DFT results

Task: estimate the r²SCAN result for (101) twin-boundary diffusion of interstitial F in MnP-type NiSi (remark: not checked against measurements; some host atoms leave their sites in the lowest form).
Answer: segregation energy relative to the same defect in bulk NiSi (negative = favourable) -2.46 eV